{"compound": "beta-tellurium(VI) oxide", "system": "uniaxially strained by +1.6% along [0001], zero transverse strain", "method": "evGW@r2SCAN", "theoretical direct gap Eg,dir [eV]": 3.776}
{"compound": "Sr4Sb2O", "space_group": "I4mm, tetragonal", "system": "+2% axial strain in the [001] direction", "method": "r²SCAN", "theoretical direct gap Eg,dir [eV]": 1.480}
{"compound": "cubic barium difluoride", "system": "under biaxial strain of +1.6% in the (110) plane, other dimensions fixed", "method": "G0W0+BSE", "binding energy of the lowest zero-momentum exciton [eV]": 1.285, "excitation energy of the lowest-lying bright excitonic state [eV]": 8.503, "refractive index at λ = 589 nm from the Bethe–Salpeter equation": 1.567, "measured": "unstrained BaF2 (Fm-3m): refractive index = 1.46 (infrared optical material)"}
{"compound": "ZnHg2BeTe4", "space_group": "R3m, rhombohedral", "system": "under biaxial strain of +2.4% in the (10-10) plane, other dimensions fixed", "method": "r²SCAN", "elastic strain energy [meV/atom]": 11.38, "mean in-plane stress σ∥ (positive = tensile) [GPa]": 2.361}
{"compound": "BiNaSe2", "space_group": "R-3m, rhombohedral", "method": "PBEsol", "volumetric mass density [g cm⁻³]": 6.136, "average nearest-neighbor distance [Å]": 2.957, "unit-cell edge length a [Å]": 4.167, "c lattice constant [Å]": 21.05, "mean distance d_avg of the 6 nearest atoms from the Bi site [Å]": 2.936, "measured": "BiNaSe2 (NaCl type, disordered cations, Fm-3m): density = 6.4 g/cm³ (powder, pycnometer)"}
{"compound": "KNaZnS2", "space_group": "C2/c", "method": "PBEsol", "formation energy from the elements [eV/atom]": -1.0}
{"compound": "CuNiMg", "space_group": "Imma, orthorhombic", "method": "r2SCAN+rVV10", "theoretical bandgap [eV]": 0.0}
{"compound": "PdGeF6", "space_group": "R-3m, rhombohedral", "method": "PBEsol", "elastic modulus C11 [GPa]": 5.44, "elastic modulus C12 [GPa]": 2.16, "elastic modulus C13 [GPa]": 10.49, "elastic modulus C33 [GPa]": 131.6, "elastic modulus C44 [GPa]": 8.14}